Simulation summary

With r2SCAN, we obtain for a two-dimensional structure of WSnS2Te2 (Cm, no. 8) (1L) (remark: doubtful: it includes the strain energy of another functional's geometry) a formation energy from the elements of -0.1 eV per atom.
Calculations on Ge2C (I-4m2, no. 119) with HSE06 (remark: doubtful: it includes the strain energy of another functional's geometry) yield a formation energy from the elements of 0.6 eV per atom.
Calculations on ordered Sr0.5Ca0.5Mg0.25Zn0.75 (Fmmm, no. 69) with r2SCAN yield a formation energy from the elements of -0.1 eV per atom.
With HSE06, we obtain for Cd5SSe2Te2 (Cm) a formation energy from the elements of -0.7 eV per atom.
Calculations on ordered Ba0.5Sr0.5Ca2P2 (C2/m, no. 12) with PET-MAD-S 1.6 (machine-learned potential) yield a formation energy from the elements of -1.4 eV per atom.
With PBEsol, we obtain for BaAg2VSe4 (I222, no. 23) a formation energy from the elements of -0.7 eV per atom.
Calculations on Zr8Pd5Pt3Sn2Ge2Si4 (Cm, no. 8) with PET-MAD-S 1.6 (machine-learned potential) yield a formation energy from the elements of -0.9 eV per atom.
Calculations on BaBiCuS3 (Cmcm) with PBEsol yield a formation energy from the elements of -1.0 eV per atom.
With PET-OMat-S (machine-learned potential), we obtain for Co2Ni3Pt5Cu6 (P1, no. 1) a formation energy from the elements of 0.0 eV per atom.
Calculations on Ag6Cu (R-3m) with WC (remark: doubtful: it includes the strain energy of another functional's geometry) yield a formation energy from the elements of 0.1 eV per atom.
With SCAN+rVV10, we obtain for SrMg4Ag2 (P42/mnm, no. 136) (remark: doubtful: it includes the strain energy of another functional's geometry) a formation energy from the elements of -0.3 eV per atom.
With PBEsol, we obtain for SrCa2LaIr (P4/mmm, no. 123) a formation energy from the elements of -0.2 eV per atom.
With optB86b-vdW, we obtain for a two-dimensional structure of SbAsTe3 (C2/m, no. 12) (1L) (remark: doubtful: it includes the strain energy of another functional's geometry) a formation energy from the elements of 0.1 eV per atom.
Calculations on Sc5SiSe2S2 (C2/m) with r2SCAN yield a formation energy from the elements of -1.8 eV per atom.
With optPBE-vdW, we obtain for Fe13Co2Pt (P4/mmm) (remark: doubtful: it includes the strain energy of another functional's geometry) a formation energy from the elements of 0.0 eV per atom.
Calculations on TiPd7 (I4/mmm, no. 139) with PBEsol yield a formation energy from the elements of -0.4 eV per atom.
With OFR2, we obtain for ordered Ga0.5Al0.5As0.5Sb0.5 (R3m, no. 160) (remark: doubtful: it includes the strain energy of another functional's geometry) a formation energy from the elements of -0.3 eV per atom.
Calculations on hafnium trisulfide (P21/m, no. 11) with rev-vdW-DF2 yield a formation energy from the elements of -1.4 eV per atom.
With PBEsol, we obtain for Be3HgTe4 (P-43m, no. 215) a formation energy from the elements of -0.2 eV per atom.
With SevenNet-0 (machine-learned potential), we obtain for Ti2RhC (R-3m, no. 166) a formation energy from the elements of -0.8 eV per atom.
Calculations on a two-dimensional structure of RhSbS3 (P21/m, no. 11) (1L) with rVV10 yield a formation energy from the elements of -0.4 eV per atom.
With PET-OMat-S (machine-learned potential), we obtain for Pt6Ni5Zn (Immm, no. 71) a formation energy from the elements of -0.2 eV per atom.
Calculations on TaGa2Al (I4/mmm) with r2SCAN yield a formation energy from the elements of -0.2 eV per atom.
With PBEsol, we obtain for Ca2ZnGa6 (C2/m, no. 12) a formation energy from the elements of -0.4 eV per atom.
Calculations on Fr2MoOCl5 (I4mm, no. 107) with r2SCAN+D3(BJ)-ATM (remark: doubtful: it includes the strain energy of another functional's geometry) yield a formation energy from the elements of -1.9 eV per atom.
Calculations on Pd2Ag7 (P-62m, no. 189) with LAK (remark: doubtful: it includes the strain energy of another functional's geometry) yield a formation energy from the elements of 0.0 eV per atom.
Calculations on ordered W1.5Mo0.5Cr (P4/mmm, no. 123) with r2SCAN+rVV10 yield a formation energy from the elements of 0.1 eV per atom.
With SevenNet-0+D3(BJ) (machine-learned potential), we obtain for ordered BaSn0.75Ge0.25O3 (P1, no. 1) a formation energy from the elements of -2.3 eV per atom.
Calculations on a sheet of In2S2Se (R-3m) (1 layer) with PBEsol (remark: doubtful: it includes the strain energy of another functional's geometry) yield a formation energy from the elements of -0.5 eV per atom.
Calculations on Y5ScSiSe3S2 (Cm, no. 8) with LDA (remark: doubtful: it includes the strain energy of another functional's geometry) yield a formation energy from the elements of -1.9 eV per atom.
Calculations on PdAu3In2 (C2/m, no. 12) with LDA (remark: doubtful: it includes the strain energy of another functional's geometry) yield a formation energy from the elements of -0.2 eV per atom.
Experimentally, CaHfO3 (Pnma) has a formation enthalpy of -433 kcal/mol (298 K). With LDA, we obtain for calcium hafnate (R-3, no. 148) (remark: doubtful: it includes the strain energy of another functional's geometry) a formation energy from the elements of -3.8 eV per atom.